{"formula": "HfTiC2", "sg": "R-3m", "case": "dilute Co solute", "xc": "DFT (r2SCAN)", "dissolution energy of cobalt [eV]": 2.07, "solution enthalpy ΔH_sol of Co at the solid solubility limit [eV]": 2.07, "Co impurity relaxation volume Ω_rel [Å³]": 8.4}
{"formula": "trigonal Hf2MoC3", "sg": "P-3m1, no. 164", "case": "dilute-limit Co incorporation", "xc": "DFT (LDA)", "dissolution energy of cobalt [eV]": 1.41, "solution enthalpy ΔH_sol of Co at the solid solubility limit [eV]": 1.57, "Co impurity relaxation volume Ω_rel [Å³]": 8.3}